Calculated properties

B2 NdHg was studied in r2SCAN, where its Nd d-state contribution to DOS(EF) equals 1.68 per eV per Nd atom.